{"compound": "BaSnGe3O9", "space_group": "P-6c2", "method": "r2SCAN+rVV10", "formation energy [eV/atom]": -2.13}
{"compound": "monazite-type CaSeO4", "method": "DFT-r2SCAN", "volume [Å³/atom]": 13.1}
{"compound": "ordered Ca3W0.5Mo0.5O6", "space_group": "No. 146", "method": "DFT-r2SCAN", "volume [Å³/atom]": 13.3}
{"compound": "potassium cobalt gallium oxide (K2CoGaO4)", "space_group": "No. 5", "method": "r2SCAN+U", "volume [Å³/atom]": 14.9}